At the DFT-PBEsol level, the (110) facet of Ag₃Cu [P4/mmm] (8.0 Å thick layer) shows a calculated energy gap of 0.0 eV.
At the vdW-DF3-opt2 level, ScSe2 [P-1] shows a calculated energy gap of 1.0 eV.
At the HISS level, Pt2Ag3 [I4/mmm] shows a calculated energy gap of 0.0 eV.
At the r2SCAN+rVV10 level, CrTa₄ [I4/m] shows a calculated energy gap of 0.0 eV.
According to r2SCAN+D3(BJ), S₆Ta₂W [C2/m] has a calculated energy gap of 0.0 eV.
According to HSEsol, the (112̄0) facet of CaOSZn [P6₃mc] (5.6 Å thick layer) has a calculated energy gap of 3.7 eV. As measured, bulk CaOSZn (hexagonal, P63mc) has a band gap of 3.7 eV.
At the DFT (LDA) level, the (110) facet of MgRhRuSi [F4̄3m] (8.4 Å thick layer) shows a calculated energy gap of 0.0 eV.
According to SOGGA, the (010) facet of Ge₂NbO₆Y [Amm2] (6.2 Å thick layer) has a calculated energy gap of 2.9 eV.
According to hybrid DFT (HSE06), AsCa₂GaGe [P2₁/m] has a calculated energy gap of 0.3 eV.
According to TPSSh, Pb₃S₂Se₂Sn [C2/m] has a calculated energy gap of 0.5 eV.
At the revM06 level, ordered KSbS₀.₅TeSe₀.₅ [P1] shows a calculated energy gap of 3.0 eV.
According to DFT (r2SCAN), HfPbS₄Sr [Cmmm] has a calculated energy gap of 1.1 eV.
According to hybrid DFT (HSE06), CoNi₄Si₁₀ [I4/m] has a calculated energy gap of 0.0 eV.
At the LDA+U level, Br₆Li₂U [P3̄1c] (remark: not the ground state; doubtful) shows a calculated energy gap of 2.4 eV.
At the optB88-vdW level, the (010) surface of Ag2CdSiS3Te [Cm] (7.9 Å film) shows a calculated energy gap of 1.6 eV.
At the HISS level, the (100) facet of ordered Ga₀.₈Al₀.₂Sb [I4̄] (9.7 Å thick layer) shows a calculated energy gap of 1.1 eV. Experimentally, Ga0.8Al0.2Sb (alloy, F-43m) has a band gap of 0.94 eV (300 K, cast ingot, p-type 8.6e17 to 2.8e18 cm-3, optical).
According to hybrid DFT (HSE06), Ca₃N₂ [P3̄m1] has a calculated energy gap of 2.7 eV. Experimentally, Ca3N2 (α, anti-bixbyite, Ia-3) has a band gap of 1.55 eV.
At the PBEsol+DMFT level, Cu₂Li₃Ni₇ [Pmm2] shows a calculated energy gap of 0.0 eV.
According to DFT (r2SCAN), As₂BaNiTi [I4̄m2] (remark: doubtful: the gap is so narrow that the bands may be crossed or inverted) has a calculated energy gap of 0.1 eV.
At the hybrid DFT (HSE06) level, ordered Ba₀.₅Sr₀.₂₅Ca₀.₂₅Se₀.₇₅S₀.₂₅ [Pm] shows a calculated energy gap of 2.9 eV.
According to DFT-PBEsol, Ag₂HgPd₄ [Immm] has a calculated energy gap of 0.0 eV.
According to DFT-PBEsol, the (100) facet of CaFeSn₃ [I4mm] (9.4 Å thick layer) has a calculated energy gap of 0.0 eV.
According to HISS, the (001) facet of AgRbS₃ [C2/c] (14.0 Å thick layer) has a calculated energy gap of 3.0 eV.
At the rev-vdW-DF2 level, the (101̄0) facet of CuMgP [P6₃mc] (10.2 Å thick layer) (remark: doubtful: the cells may differ in a second way, such as a distortion that only some of them made, so their differences needn't come from the stated change) shows a calculated energy gap of 0.0 eV.